r2SCAN run on Na₃W₅ [R32] (remark: doubtful: it includes the strain energy of another functional's geometry) finished: enthalpy of formation = 1.45 eV per atom
PBE run on In₂PSb [R3m], (112̄0) surface, slab thickness = 6.6 Å finished: CBM depth below vacuum = 4.40 eV